Within DD-PBE0 on HSE06 geometries, the Ga(In)–F(i) pair in cubic indium(III) oxide (charge 0, spin 1/2, on the In site with 6 O at a mean 2.18 Å, about C1 symmetry, nucleus: In with 1 F at 2.14 Å and 6 O at 2.15 to 2.27 Å, 2.24 Å from the atom with the most spin) (remark: the isotropic part lacks core polarization) is found to have an isotropic hyperfine coupling constant a_iso for ¹¹⁵In of -50.1 MHz and an axial component of the ¹¹⁵In hyperfine tensor, (A∥ − a_iso)/2 of -1.08 MHz.
Within DD-PBE0 on HSE06 geometries, the In(Ge)–v(Ge) pair in diamond-cubic germanium (at the measured lattice, charge -2, spin 1/2, about C2h symmetry, nucleus: In with 6 Ge at 2.83 to 2.86 Å, part of the defect, 2.85 Å from the atom with the most spin) (remark: probably depends on the cell's size; sensitive to the k-mesh; the isotropic part lacks core polarization) is found to have an isotropic hyperfine coupling constant a_iso for ¹¹⁵In of -143 MHz and an axial component of the ¹¹⁵In hyperfine tensor, (A∥ − a_iso)/2 of -0.72 MHz.
The W(In)–Zn(Ga) pair in monoclinic IGZO (P2/m) (Ga and Zn ordered in rows, charge 0, spin 1, on the In site with 6 O at a mean 2.19 Å, about Cs symmetry, nucleus: In with 6 O at 2.14 to 2.21 Å, 3.32 Å from the atom with the most spin, mean of 2 alike) was studied in r2SCAN on HSE06 geometries (remark: sensitive to the k-mesh; the isotropic part lacks core polarization), where its isotropic hyperfine coupling constant a_iso for ¹¹⁵In equals 353 MHz and its axial component of the ¹¹⁵In hyperfine tensor, (A∥ − a_iso)/2 equals 2.88 MHz.
Within PBEsol on HSE06 geometries, the In(Hf)–N(O) pair in monoclinic hafnia (P21/c) (charge +3, spin 1/2, on the O site with 3 Hf at a mean 2.08 Å, about C1 symmetry, nucleus: In with 6 O at 2.07 to 2.26 Å, part of the defect, 2.93 Å from the atom with the most spin) (remark: the isotropic part lacks core polarization) is found to have an isotropic hyperfine coupling constant a_iso for ¹¹⁵In of -8.35 MHz and an axial component of the ¹¹⁵In hyperfine tensor, (A∥ − a_iso)/2 of 0.49 MHz.
The In(Ga)–Zn(Ga) pair in wurtzite gallium nitride (charge 0, spin 1/2, about Cs symmetry, nucleus: In with 4 N at 2.10 to 2.12 Å, part of the defect, 5.0 Å from the atom with the most spin) was studied in DD-PBE0 on HSE06 geometries (remark: the isotropic part lacks core polarization), where its isotropic hyperfine coupling constant a_iso for ¹¹⁵In equals -97.3 MHz and its axial component of the ¹¹⁵In hyperfine tensor, (A∥ − a_iso)/2 equals 9.14 MHz.
In on Si's site next to interstitial Cr in diamond cubic Si (Fd-3m) (charge +1, spin 2, about Cs symmetry, nucleus: In with 4 Si at 2.45 to 2.68 Å and 1 Cr at 2.61 Å, part of the defect, 2.61 Å from the atom with the most spin) was studied in HSE06 hybrid DFT (remark: rough, as it's sensitive to the k-mesh; the isotropic part lacks core polarization), where its isotropic hyperfine coupling constant a_iso for ¹¹⁵In equals -18.9 MHz and its axial component of the ¹¹⁵In hyperfine tensor, (A∥ − a_iso)/2 equals -11.6 MHz.
Within HSE06 hybrid DFT, the Au(In) defect in zinc-blende indium phosphide (F-43m) (charge +1, spin 3/2, about Td symmetry, nucleus: In with 4 P at 2.56 Å, 7.22 Å from the atom with the most spin, mean of 12 alike) (remark: the ground state is unsure; the isotropic part lacks core polarization) is found to have an isotropic hyperfine coupling constant a_iso for ¹¹⁵In of -5.83 MHz and an axial component of the ¹¹⁵In hyperfine tensor, (A∥ − a_iso)/2 of -0.12 MHz.
The Ga(Sn)–In(Sn) pair in rutile tin dioxide (charge -1, spin 1/2, about Cs symmetry, nucleus: In with 6 O at 2.11 to 2.28 Å, part of the defect, 2.28 Å from the atom with the most spin) was studied in r2SCAN on HSE06 geometries (remark: the isotropic part lacks core polarization), where its isotropic hyperfine coupling constant a_iso for ¹¹⁵In equals -58.7 MHz and its axial component of the ¹¹⁵In hyperfine tensor, (A∥ − a_iso)/2 equals -2.14 MHz.